Calculations on cubic ScHfIrCu (F4̄3m) with LDA yield an electronic density of states near the Fermi level (within about 0.4 eV) of 0.679 states/eV per atom.

With PBEsol+SOC, we obtain for Fe_Ni in tetragonal PdNiGe (P4/nmm) (25% Fe substitution) an electronic density of states near the Fermi level (within about 0.4 eV) of 0.516 states/eV per atom, a total magnetization of the cell of 1.315 Bohr magnetons, a max. atomic spin moment m_s of 1.460 Bohr magnetons and a largest absolute orbital contribution to an atom's magnetic moment of 0.038 Bohr magnetons.